Computed values

Formula & Symmetry & Method & V/N [Å³ per atom] \\
\hline
Sc3Pt & Cmcm & r²SCAN & 22 \\
NbMnFeGa & P$\bar{4}$3m & GGA-PBEsol & 13 \\